Calculations on AgCuIn2Se4 (silver copper indium selenide) (I-4) with r2SCAN+rVV10 yield a Se-site Vzz of -15.7 ×10²¹ V/m² and a quadrupole asymmetry parameter for selenium of 0.65.

With r2SCAN meta-GGA, we obtain for Hf3Fe2Ga4 intermetallic (C2/m) a Fe-site μ_spin magnitude (incl. SOC) of 2.50 μ_B.

Calculations on K3LiPu2Se6 (potassium lithium plutonium selenide) (C2/m) with r2SCAN+rVV10 yield a Pu-site μ_spin magnitude (incl. SOC) of 3.98 μ_B and a total spin moment (SOC included) of 7.75 μB per formula unit.

Calculations on CeFe4Sb12 skutterudite with r2SCAN meta-GGA yield an antimony 5s occupation number per atom of 1.7, a band center ε_5s − EF of occupied Sb states of -9.31 eV, an antimony 5p occupation number per atom of 3.3 and a band center ε_5p − EF of occupied Sb states of -3.12 eV.

With r2SCAN meta-GGA, we obtain for TiPt3Ga intermetallic (C2/c) an optical dielectric constant (real part, 633 nm) of 5.0 and an imaginary relative permittivity (2nk) at 633 nm of 28.

Calculations on MgCuSi (magnesium copper silicide) (Imm2) with r2SCAN meta-GGA yield an atomic volume of 15 Å3/atom.

Calculations on BaLaNiNbO6 (P1) with r2SCAN+U yield an n-type DOS effective mass of 5.3 m₀, an effective density of states for electrons at room temperature of 3e+20 per cm³, an energy offset of the next same-spin conduction band of 0.05 eV, an effective mass of holes of 4.3 m₀, a density of states effective mass of holes of 9.7 m₀ and an effective density of states for holes at room temperature of 7.6e+20 per cm³.

Calculations on BaSnTeO6 (P-31c) with r2SCAN meta-GGA yield a Ba-site Vzz of -10.6 ×10²¹ V/m², a quadrupole asymmetry parameter for barium of 0.00, a magnitude of e²qQ/h at the Ba site of 60.6 MHz, a Ba NQR frequency ν_NQR (highest line) of 30.3 MHz, a Sn-site Vzz of 5.17 ×10²¹ V/m² and a quadrupole asymmetry parameter for tin of 0.00.

With r2SCAN+rVV10, we obtain for Cs2TaNiSe4 (cesium tantalum nickel selenide) (C2/c) a distance to the convex hull of 9 meV/atom, an E_coh of 4.32 eV/atom, a D_calc of 5.22 g/cc and a SOC-corrected formation energy of -1.113 eV/atom.

With r2SCAN+rVV10, we obtain for La3CoBi intermetallic (Pm) an orbital-resolved DOS at EF for La 5d (eV⁻¹ per La atom) of 0.61, an orbital-resolved DOS at EF for La 4f (eV⁻¹ per La atom) of 0.067, an orbital-resolved DOS at EF for Co 3d (eV⁻¹ per Co atom) of 0.47, an orbital-resolved DOS at EF for Bi 6s (eV⁻¹ per Bi atom) of 0.012 and an orbital-resolved DOS at EF for Bi 6p (eV⁻¹ per Bi atom) of 0.076.

Calculations on Ag2UO2(SeO3)2 (P21/c) with r2SCAN meta-GGA yield a mh* (∥ a) of 4.7 m₀ and a hole effective mass along b of 5.9 m₀.

With r2SCAN+rVV10, we obtain for Ba2GeBr6 (P21/c) an energy spacing of the two uppermost valence bands of 0.22 eV.

Calculations on Hg2PuF4 (mercury plutonium fluoride) (C2/m) with r2SCAN+U yield a net magnetic moment μ of 0.7 μ_B/atom.

Calculations on MgInCrO4 (magnesium indium chromium oxide) (P4122) with r2SCAN+U yield a maximum spin moment within an atomic sphere of 2.45 μ_B and an energy difference E_non-AM − EAM between the most stable non-altermagnetic and altermagnetic orders of -3.5 meV per magnetic atom.

Calculations on CdGa2SiO6 (C2/c) with r2SCAN shifted to the HSE06 gap yield a refractive index in the long-wavelength limit of 1.76, an electronic contribution to the dielectric constant of 3.11, a refractive index at a wavelength of 589 nm of 1.79, an optical anisotropy Δn in the long-wavelength limit of 0.033, a Δn at 589 nm of 0.032 and a constringence of 43.

With r2SCAN meta-GGA, we obtain for Zr2Fe3Ga4 intermetallic (Fmmm) a plasma frequency of 3.65 eV, an rms electron group velocity at EF of 4.79 ×10⁵ m/s, a resistivity–mean free path product (ρλ) of 18.7 ×10⁻¹⁶ Ω m², a minimum unscreened plasma frequency of 2.89 eV, a highest plasma frequency ωp in any direction of 4.00 eV and a figure of merit ρλ along the optimal transport axis of 15.6 ×10⁻¹⁶ Ω m².